Computed values

Compound; Space group; Theory; Result
Ga5Ru3Y2; Ibam, #72; DFT (r2SCAN); "magnetization 0.031 T; spin polarisation P(EF) -3 %"
NpK3O2F5; I41/amd, #141; r2SCAN+U; magnetization 0.061 T
NbNaKCl6; P-31c, #163; r2SCAN+rVV10; magnetization 0.046 T
Fe8Ir; I4/mmm; DFT (r2SCAN); "magnetization 2.39 T; spin polarisation P(EF) -53 %"